(001)Si/SiO₂ structure (model no. 2), Si atom (bonded to 5 O at 1.65 to 1.84 Å; 1.8 Å from the defect's centre; 2.3 Å into the amorphous SiO2 from the interface) at an O dangling bond (backed by one Si) (charge -1; 2.6 Å into the amorphous SiO2 from the interface) in a stack by HSE06 (remark: one small model of the interface) → IAO atomic charge of silicon in the electronic ground state 1.77 e
cubic yttrium sesquioxide in No. 206, N substitutional on O, charge +3, spin 1, about C1 symmetry, nucleus: O with 4 Y at 2.24 to 2.35 Å, 2.94 Å from the atom with the most spin by r2SCAN on HSE06 geometries (remark: this charge is never the stable one; in a test radical the isotropic part was over 25% off the all-electron value) → isotropic ¹⁷O hyperfine constant A_iso -1.49 MHz, anisotropic part b of the ¹⁷O hyperfine interaction (A∥ = a_iso + 2b) -1.56 MHz
amorphous InGaO_x (In/Ga = 2/1), In atom (bonded to 5 O; to 6 O without the defect; 2.62 Å from the defect) at an O vacancy holding two H (charge +2; as one H on metal and a hydroxyl; the missing O was bonded to 3 In and 1 Ga; nearest metals In at 2.1 Å, Ga at 2.1 Å, In at 2.4 Å, In at 2.6 Å and In at 3.3 Å) by r2SCAN (remark: not checked against measurements; a learned potential made the glass; without the cell's charged background, about 0.2 eV higher per unit of positive charge; with the core hole its sign may differ) → In 1s BE shift (initial state only) vs. mean In BE of the defect-free film 0.36 eV, initial-state chemical shift of the In 1s XPS binding energy from the same atom's defect-free value 0.14 eV
gas-phase reaction ZnClBr → ZnCl + Br by a collision-limit estimate on ωB97M(2)//PBE0-D3(BJ) (remark: not checked against measurements) → log10 of the upper limit to the high-pressure-limit rate constant (s⁻¹) at 200 °C -25.2, log10 of the upper limit to the high-pressure-limit rate constant (s⁻¹) at 300 °C -17.9, log10 of the upper limit to the high-pressure-limit rate constant (s⁻¹) at 400 °C -12.8
3C-SiC in F-43m, interstitial H, in its lowest form at each charge by DD-r2SCAN (remark: not checked against measurements) → relaxation volume in charge state -1 with the Fermi level at the valence band maximum 2.5 Å^3, relaxation volume in charge state -1 with the Fermi level at the conduction band minimum 2.8 Å^3, slope of defect formation energy vs. (001) biaxial tensile strain, charge state -1, Fermi level at VBM -49 meV/%, rate of change of formation energy with axial tensile strain, stress applied along [110] only, charge -1, electron chemical potential at the valence band maximum -26 meV/%
rutile germanium(IV) oxide in No. 136, interstitial H atom neighboring a Ge vacancy, charge -2, spin 1/2, about Cs symmetry, nucleus: Ge with 6 O at 1.86 to 1.92 Å, 1.92 Å from the atom with the most spin by PBEsol on HSE06 geometries (remark: the isotropic part lacks core polarization) → isotropic hyperfine coupling A_iso of the ⁷³Ge nucleus 10.7 MHz, b(⁷³Ge) (hyperfine tensor with A∥ = a + 2b) 0.19 MHz
the gas-phase dissociation SnH3Ph⁺ → SnH3 + Ph⁺ by ωB97M-V//ωB97X-D3(BJ) (remark: not checked against measurements) → ΔE of dissociation at 0 K 2.55 eV
In-Ga-Zn oxide (amorphous, 3:1:2 metal atomic ratio), In atom (neighbours O at 2.08, 2.10, 2.20, 2.21, 2.26 and 2.38 Å; nearest metal Zn at 3.11 Å; 2.81 Å from the defect) at interstitial H (charge +1; as a hydroxyl; nearest metals Ga at 2.4 Å, In at 2.6 Å, In at 2.6 Å, Zn at 2.7 Å and In at 2.8 Å) by LAK on r2SCAN geometries (remark: such values missed their lab check, which had only other elements; a learned potential made the glass) → ¹¹⁵In C_Q 211 MHz, EFG asymmetry parameter η 0.27
amorphous Al2O3 with 7.2 OH per nm², reaction O-[C4H12NSi]* + Mo(NMe2)4 → O-Mo(NMe2)3* + [C4H12NSi]NMe2 (Mo(NMe2)4 = tetrakis(dimethylamido)molybdenum) at a full inhibitor layer of bis(dimethylamino)dimethylsilane (bound by SiMe2(NMe2)2 + H* → SiC4H12N* + C2H7N; 1.8 per nm²), less one molecule per cell,, 1.11 nm² cell, gas at 10 Pa by transition-state theory on HSE06-D3(BJ)//r2SCAN+rVV10 (remark: not checked against measurements; from a constrained structure, not a true saddle; its electronic state is in doubt; one patch of a glass that a learned potential made; the slab has a lower form; the true top may be higher; with estimated vibrations) → common logarithm of the net per-site reaction rate in s⁻¹ at 150 °C, competition from other reactions ignored -20.2, common logarithm of the net per-site reaction rate in s⁻¹ at 250 °C, competition from other reactions ignored -17.4, common logarithm of the net per-site reaction rate in s⁻¹ at 350 °C, competition from other reactions ignored -15.5
Ga₂O₃ in the amorphous state, O atom (bonded to 3 Ga; to 4 Ga without the defect; 2.63 Å from the defect) at an O vacancy (charge +2; the missing O was bonded to 3 Ga; nearest metals Ga at 2.1 Å, Ga at 2.4 Å, Ga at 3.0 Å, Ga at 3.2 Å and Ga at 3.5 Å) by r2SCAN (remark: not checked against measurements; a learned potential made the glass; the structure isn't a minimum in HSE06; includes a lasting rearrangement of the glass; without the cell's charged background, about 0.2 eV higher per unit of positive charge; with the core hole its sign may differ) → O 1s BE shift (initial state only) vs. mean O BE of the defect-free film 0.27 eV, initial-state chemical shift of the O 1s XPS binding energy from the same atom's defect-free value 0.08 eV
low-density a-InGaZnO₄ model with ρ = 4.75 g·cm⁻³, In atom (bonded to 4 O; to 5 O without the defect; 2.32 Å from the defect) at an O vacancy (charge +2; the missing O was bonded to 2 In and 1 Ga; nearest metals In at 2.1 Å, In at 2.3 Å, Ga at 2.7 Å, Ga at 3.3 Å and Ga at 3.9 Å) by r2SCAN (remark: not checked against measurements; a learned potential made the glass; without the cell's charged background, about 0.2 eV higher per unit of positive charge; with the core hole its sign may differ) → In 1s BE shift (initial state only) vs. mean In BE of the defect-free film -0.05 eV, initial-state chemical shift of the In 1s XPS binding energy from the same atom's defect-free value 0.08 eV
SiO₂(101) (α-cristobalite, 4.9 single silanols/nm²), reaction O-AlMe2* + OH → O-AlMe(OH)* + Me (ligand's substitution by a radical; following O-H* + AlMe3 → O-AlMe2* + CH4; the grafted Al is bonded to one O and one OH of the surface), 1.63 nm² cell by HSE06-D3(BJ)//r2SCAN+rVV10 → calculated pre-reaction bandgap of the thin slab with surface states included 5.93 eV, energy of the slab's highest occupied state with respect to vacuum prior to reaction -7.30 eV, energy of the slab's lowest unoccupied state relative to the vacuum level before reaction -1.37 eV, calculated HOMO–LUMO gap of the thin slab at the TS (including surface states) 3.31 eV, calculated post-reaction bandgap of the thin slab with surface states included and any volatile product desorbed 6.73 eV, post-reaction HOMO level of the slab relative to E_vac (any gaseous by-product removed) -8.02 eV
gaseous SiCl2(PH3), name: dichloro(phosphine)silicon by binary-encounter-Bethe (BEB) theory on Hartree-Fock orbitals with an ωB97M-V threshold (remark: not checked against measurements) → total ionization cross section at an incident electron energy of 10 eV 0.381 Å², total ionization cross section at an incident electron energy of 12 eV 0.990 Å², total ionization cross section at an incident electron energy of 15 eV 2.83 Å², total ionization cross section at an incident electron energy of 20 eV 6.34 Å², total ionization cross section at an incident electron energy of 30 eV 10.9 Å², total ionization cross section at an incident electron energy of 50 eV 14.1 Å²
Mg_Ga-H complex near the a-HfO₂/a-InGa₃Zn₂O₈ interface, 2.9 Å into the amorphous InGa3Zn2O8 from interface 1 by HSE06 (remark: one site in one model) → spin-only total magnetic moment of the supercell, charge state 0 0.00 Bohr magnetons
wz-ZnO:Na,In with 4.17% Na and 4.17% In as percentages of all cation sites, stress-free, one quasi-random Zn44Na2In2O48 cell by r2SCAN+rVV10 → CN_eff(O) 3.9, mean bond distance of O to its bonded neighbours 1.975 Å
monoclinic hafnium(IV) oxide in No. 14, interstitial Mo atom, net spin 1 μB at charge +3 and 2 μB at charge +2, in a metastable form at charge +2 by r2SCAN (remark: this method missed its lab check) → (3+/2+) level relative to the valence band maximum 2.47 eV, (3+/2+) level's depth below the conduction band minimum 2.11 eV